Calculated properties

We ran PBEsol on Co6TiSi4 (space group P-6m2, hexagonal) and found that its electronic density of states near the Fermi level (within about 0.4 eV) is 0.761 states/eV per atom.
We ran PBEsol on Cd3Zn8 (space group C2/m, monoclinic) and found that its electronic density of states near the Fermi level (within about 0.4 eV) is 0.285 states/eV per atom.
When LaPdPtGe2 (space group F222, orthorhombic) (I-4m2 ordering) is calculated with r²SCAN, the electronic density of states near the Fermi level (within about 0.4 eV) is 0.577 states/eV per atom.
When FeTi2S4 (space group Fd-3m, cubic) is calculated with PBEsol, the electronic density of states near the Fermi level (within about 0.4 eV) is 0.883 states/eV per atom and the maximum local spin moment is 2.446 μB.
When SrIr2In9 (space group P6/mmm, hexagonal) (under biaxial strain of -1.2% in the (11-20) plane) is calculated with SG4, the electronic density of states near the Fermi level (within about 0.4 eV) is 0.310 states/eV per atom.
We ran HSE06 on ordered Zr5Mo0.5W0.5 (space group P-1, triclinic) and found that its electronic density of states near the Fermi level (within about 0.4 eV) is 1.008 states/eV per atom.
We ran PBEsol on TiIr2 (space group I41/amd, tetragonal) and found that its electronic density of states near the Fermi level (within about 0.4 eV) is 0.654 states/eV per atom.
When FeIr2 (space group Fmmm, orthorhombic) is calculated with WC, the electronic density of states near the Fermi level (within about 0.4 eV) is 1.118 states/eV per atom and the maximum local spin moment is 2.025 μB.
When WNb3S4Se2Te2 (space group P3m1, trigonal) is calculated with r2SCAN+D3(BJ), the electronic density of states near the Fermi level (within about 0.4 eV) is 0.630 states/eV per atom.
When Au8Zn2Ga (space group C2/m, monoclinic) is calculated with HSE06, the electronic density of states near the Fermi level (within about 0.4 eV) is 0.241 states/eV per atom.
When TaSn3S2Se6 (space group P3m1) is calculated with r²SCAN, the electronic density of states near the Fermi level (within about 0.4 eV) is 0.210 states/eV per atom.
We ran HSE06 on Sn5S2Se4Te4 (space group P3m1, trigonal) and found that its electronic density of states near the Fermi level (within about 0.4 eV) is 0.214 states/eV per atom.
When Cd2SnGeP4 (space group Ama2, orthorhombic) is calculated with r²SCAN, the electronic density of states near the Fermi level (within about 0.4 eV) is 0.151 states/eV per atom.
When Hf2TaMoS8 (space group P3m1) is calculated with r2SCAN-L, the electronic density of states near the Fermi level (within about 0.4 eV) is 0.354 states/eV per atom.
When Ti4Pd4AgAu3 (space group Imm2, orthorhombic) is calculated with PBEsol, the electronic density of states near the Fermi level (within about 0.4 eV) is 0.525 states/eV per atom.
We ran r²SCAN on CaCu2O3 (space group Pmmn, orthorhombic) and found that its electronic density of states near the Fermi level (within about 0.4 eV) is 0.278 states/eV per atom.